According to LAK on r2SCAN geometries, an O atom (bonded to 2 In and 2 Zn; 2.89 Å from the defect) at an O vacancy holding two H (charge +2; as one H on metal and a hydroxyl; the missing O was bonded to 2 Ga and 1 Zn; nearest metals Ga at 1.8 Å, Zn at 1.9 Å, Ga at 2.4 Å, In at 2.8 Å and Zn at 3.6 Å) in amorphous phase of InGaZnO4 (270 K/ps quench) (remark: such values missed their lab check; a learned potential made the glass; includes a lasting rearrangement of the glass) has a ¹⁷O QCC (C_Q) of 1.25 MHz.